[HSE06 hybrid DFT] ordered Rb₀.₅Na₀.₅MgAs (space group P4mm, tetragonal): calculated band-gap energy = 1.44 eV